Within r²SCAN+rVV10, Mg3CdTe4 in P-43m is found to have a modulus of rigidity of 13 GPa and a modulus of elasticity in tension of 36 GPa.
Sr4Ag6HgCd(AsO4)6 in P-1, no. 2 was studied in r²SCANh, where its calculated band gap Eg equals 2.19 eV.
copper(II) chloride in Pnnm, no. 58 was studied in HSE06+D3, where its calculated Eg^dir equals 2.92 eV, its volumetric mass density equals 3.51 g/cm^3 and its formation energy with respect to competing phases equals 7 meV per atom. In experiments on CuCl2 (C2/m), the density is 3.386 g/cm³.
Within r²SCAN, Cs3BS3 in P2_1/c, no. 14 is found to have a volumetric mass density of 3.52 g/cm^3, a formation energy with respect to competing phases of -128 meV per atom and a crystal binding energy relative to isolated atoms of 3.69 eV/atom.
Within r²SCAN, MnAu6Al2 in P-62m, no. 189 is found to have a volumetric mass density of 14.36 g/cm^3, a formation energy with respect to competing phases of 87 meV per atom, a crystal binding energy relative to isolated atoms of 3.67 eV/atom and a N(EF) of 0.21 per eV per atom.
BeGa2GeAs4 in I-42m was studied in r²SCAN, where its total magnetic moment per atom equals 0.00 μB/atom.
Within r²SCAN, ZnBeGe2N4 in I-4, no. 82 is found to have a formation enthalpy of -0.47 eV/atom.
Within HSE06, Sr4GeTe2 in I-42d, no. 122 is found to have a calculated Eg^dir of 1.59 eV and a calculated E_gap with SO coupling of 1.47 eV.
Within r²SCAN, Sc5O6 in C2/m, no. 12 is found to have a bulk modulus B0 of 166 GPa.
Within r²SCAN+rVV10, Ta3WS8 in Ama2, no. 40 is found to have an energy barrier for interlayer sliding of 0.13 meV/Å² and an interlayer sliding barrier (at the harder gap if there are two) of 0.13 meV/Å².
The (001) surface plane of Sc2Ta2W3Re2 in I4mm, no. 107 was studied in r²SCAN+rVV10, where its surface energy equals 2.12 J m⁻².
Within r²SCAN, Ni7Pd3 in C2/m, no. 12 is found to have a total magnetic moment per atom of 0.67 μB/atom.